MgHfRuAu in F-43m, cubic
functional: HSE06
volume: 17.0 Å³/atom

Ba2AuN in R-3m, rhombohedral
functional: PBEsol
energy of formation: -0.55 eV/atom

MgCdSTe in Pmm2, -4.5% biaxial strain in the (001) plane
functional: PBEsol
volume: 27.5 Å³/atom

CaHfN2 in R-3m, rhombohedral
functional: HSE06
calculated smallest direct gap: 2.347 eV

NaPS2 in Cc
functional: HSE06
calculated band gap: 2.54 eV

TaNbW2 in Fm-3m, cubic
functional: r2SCAN
lattice constant a: 6.459 Å
density: 15.81 g/cm³
mean distance to the nearest neighbour: 2.797 Å

TiWZn4 in P4/mmm, tetragonal
functional: HSE06
bulk modulus: 126 GPa

BeCu2GeSeS3 in Cm
functional: HSE06
energy of formation: -0.57 eV/atom

Hf3ZrO in Pm-3m, cubic
functional: LDA
Poisson's ratio (Hill average): 0.277
longitudinal speed of sound in a polycrystal: 4.613 km/s
transverse speed of sound in a polycrystal: 2.563 km/s
elastic Debye temperature: 329.2 K

LuGaO3 in R-3c, rhombohedral
functional: PBEsol
remark: doubtful
hole mass (harmonic mean over directions): 1.076 m_e

Li2ScGaSe4 in I-4
functional: vdW-DF3-opt1
remark: without LO-TO splitting
top optical phonon: 339 cm-1

Ta2Si3C5 in P3m1, trigonal, [0001] axis strained uniaxially by -2.25%
functional: PBEsol
volume: 11.7 Å³/atom

AsSeCl in P3m1, trigonal
functional: EV93
calculated smallest direct gap: 1.506 eV

Nb2Co in I4/mcm, +3% biaxial strain in the (110) plane
functional: PBEsol
remark: without LO-TO splitting
top optical phonon: 288 cm-1

γ-InSe in R3m, rhombohedral, pressurized to 3 GPa
functional: HSE06+D3(BJ)
volume: 26.1 Å³/atom

CsMgRhCl6 in P312
functional: BEEF-vdW
remark: without LO-TO splitting
top optical phonon: 316 cm-1